Task: estimate the LAK result for AsO$_6$SbSr (P312, No. 149) (remark: doubtful).
Answer: m$_h$* (harmonic average over directions) 4.155 m_0

Task: estimate the rVV10 result for TiZrSnS6 (Cm).
Answer: lowest ω$_{opt}$(Γ) (< 0 if imaginary) -60.97 cm^-1

Q: What does PET-OMat-S (machine-learned potential) give for Co$_2$Ge$_2$Zr (I4/mmm, No. 139) (under biaxial strain of -0.8% in the (110) plane)?
A: The strain energy is 1.852 meV/atom and the ⟨σ$_∥$⟩ (tension positive) is -2.509 GPa.

Q: What does DFT-HSE06 give for CaNNiP (P4/nmm, No. 129)?
A: The c$_{33}$ is 286.0 GPa, the c$_{44}$ is 77.44 GPa, the polycrystalline Poisson's ratio ν (Hill average) is 0.285, the polycrystalline longitudinal sound velocity is 6.970 km/s, the polycrystalline transverse sound velocity is 3.823 km/s and the Debye temperature (elastic) is 534.0 K.

Q: What does DFT-r2SCAN give for Cl$_6$Cs$_2$LiTl (Fm$\bar{3}$m, No. 225)?
A: The calculated direct band gap is 2.042 eV.

Task: estimate the DFT-r2SCAN result for Ta3NbN4O4 (Cm).
Answer: theoretical density 7.772 g cm⁻³, mean NN distance 1.943 Å, lattice parameter a 13.05 Å, b lattice parameter 3.858 Å, lattice constant c 6.733 Å and lattice parameter β (conventional cell) 107.7 degrees

Task: estimate the r2SCAN+D3(BJ) result for PtSSe (C2/m, No. 12) ((100) biaxial strain, ε$_∥$ = +2.4%, ε$_⊥$ = 0) (remark: without LO-TO splitting).
Answer: ω$_{max}$(Γ) 327 cm^-1

Task: estimate the rVV10 result for InLuSe$_2$ (R3m, No. 160).
Answer: calculated direct band gap 1.429 eV

Q: What does DFT-PBEsol give for AgCl$_6$Na$_2$Rh (R3, No. 146)?
A: The electron effective mass is 3.66 m_0.

Task: estimate the MS2 result for NOY$_2$ (R$\bar{3}$m, No. 166).
Answer: density of states within about 0.2 eV of the Fermi energy 0.244 states/eV per atom and average Fermi velocity 8.082 10⁵ m/s

Q: What does MACE-MPA-0 (machine-learned potential) give for V3Ir5 (Amm2)?
A: The bulk elastic modulus is 293 GPa.

Q: What does PET-OMAD-S+D3(BJ) (machine-learned potential) give for InAl3As4 (Amm2)?
A: The volume per atom is 23 Å³ per atom.

Task: estimate the DFT (LDA) result for Cd4S2SeTe (Amm2).
Answer: formation energy from the elements -0.5 eV/atom

Task: estimate the DFT-r2SCAN result for BaRh$_2$Sb (R$\bar{3}$m, No. 166).
Answer: ab-plane ρ × λ 16.89 10⁻¹⁶ Ω m²

Q: What does PET-MAD-S 1.6+D3(BJ) (machine-learned potential) give for Sr2YAgF8 (I4/mmm)?
A: The formation energy from the elements is -3.8 eV/atom.

Task: estimate the DFT-PBEsol result for Al$_4$BiInSb$_4$ (Cm, No. 8).
Answer: lowest ω$_{opt}$(Γ) (< 0 if imaginary) 39.37 cm^-1

Task: estimate the DFT-PBEsol result for AgNi$_2$PdSn$_2$ (Cmmm, No. 65).
Answer: lowest ω$_{opt}$(Γ) (< 0 if imaginary) 30.60 cm^-1

Task: estimate the SevenNet-0 (machine-learned potential) result for Co$_2$LaMn (R$\bar{3}$m, No. 166).
Answer: formation energy from the elements -0.1 eV/atom

Task: estimate the MS2 result for BaZn2AgGe (I4mm) (remark: doubtful: it includes the strain energy of another functional's geometry).
Answer: formation energy from the elements -0.3 eV/atom

Task: estimate the r2SCAN-L result for CrNb$_5$ (Cmmm, No. 65).
Answer: density of states within about 0.2 eV of the Fermi energy 1.322 states/eV per atom

Task: estimate the DFT-HSE06 result for AlCa$_2$Sn$_3$ (Cm, No. 8).
Answer: calculated energy gap 0.0 eV

Q: What does PBEsol+SOC give for Fe5Al3 (Im-3m)?
A: The magnetization M is 0.9 μ_B/atom.

Task: estimate the SCAN+rVV10 result for MgS$_2$SeZn$_2$ (Imm2, No. 44).
Answer: formation energy from the elements -1.1 eV/atom

Task: estimate the DFT-PBEsol result for BrF$_2$K$_3$ (Immm, No. 71) (+4.5% [100] uniaxial strain).
Answer: volume per atom 25 Å³ per atom